With rev-vdW-DF2, we obtain for the band of the C-C stretch of CH3 bonded to C (mixed with the C-C stretch of CH2 bonded to C and Si; one mode per cell) at the reacting site after the step O-H* + Si(nPr)(OMe)3 → O-Si(nPr)(OMe)2* + MeOH on OH-terminated α-cristobalite SiO2(101) with 4.9 single Si-OH groups per nm² (1.6 nm² cell) (remark: such values missed their lab check in r2SCAN+rVV10; the product may have lower forms) a harm. freq. of 1052 cm-1.